| formula | space group | theory | remark | result |
|---|---|---|---|---|
| Na2Ta2SeS3 | P3m1 | r2SCAN shifted to the HSE06 gap | - | refractive index extrapolated to infinite wavelength 3.19; electronic dielectric constant 10.2; index of refraction n for 589 nm light 4.37; birefringence Δn at long wavelengths 0.749; birefringence at 589 nm 1.760; absorption threshold for vertical transitions at α = 1 μm⁻¹ 1.80 eV |
| C8H12O6P2 | P21/c, #14 | r2SCAN+rVV10 shifted to the HSE06 gap | - | refractive index extrapolated to infinite wavelength 1.68; electronic dielectric constant 2.83; index of refraction n for 589 nm light 1.71; birefringence Δn at long wavelengths 0.152; birefringence at 589 nm 0.170; Abbe number Vd 33 |
| K2HoPuO6 | Fm-3m, #225 | r2SCAN shifted to the HSE06 gap | 4f levels left out | refractive index extrapolated to infinite wavelength 2.14; electronic dielectric constant 4.57; index of refraction n for 589 nm light 2.27; Abbe number Vd 9.1; absorption threshold for vertical transitions at α = 1 μm⁻¹ 3.18 eV; calculated optical absorption onset relative to Eg 0.03 eV |
| Fr3CoBr5 | I4/mcm, #140 | r2SCAN+U+rVV10 shifted to the HSE06 gap | - | refractive index extrapolated to infinite wavelength 1.74; electronic dielectric constant 3.02; index of refraction n for 589 nm light 1.77; birefringence Δn at long wavelengths 0.001; birefringence at 589 nm 0.001; Abbe number Vd 35 |
| CaTa2O3(PO4)2 | C2/c, #15 | r2SCAN shifted to the HSE06 gap | - | refractive index extrapolated to infinite wavelength 1.83; electronic dielectric constant 3.35; index of refraction n for 589 nm light 1.86; birefringence Δn at long wavelengths 0.021; birefringence at 589 nm 0.026; Abbe number Vd 34 |
| Li2PbMgCl6 | R3, #146 | r2SCAN shifted to the HSE06 gap | - | refractive index extrapolated to infinite wavelength 1.84; electronic dielectric constant 3.39; index of refraction n for 589 nm light 1.88; birefringence Δn at long wavelengths 0.019; birefringence at 589 nm 0.020; Abbe number Vd 29 |
| Rb2IrAgH6 | P-3m1 | r2SCAN shifted to the HSE06 gap | - | refractive index extrapolated to infinite wavelength 1.87; electronic dielectric constant 3.49; index of refraction n for 589 nm light 1.92; birefringence Δn at long wavelengths 0.186; birefringence at 589 nm 0.227; Abbe number Vd 21 |
| RbK3S2 | P-4m2 | r2SCAN+rVV10 shifted to the HSE06 gap | - | refractive index extrapolated to infinite wavelength 1.76; electronic dielectric constant 3.10; index of refraction n for 589 nm light 1.83; birefringence Δn at long wavelengths 0.001; birefringence at 589 nm 0.001; Abbe number Vd 14 |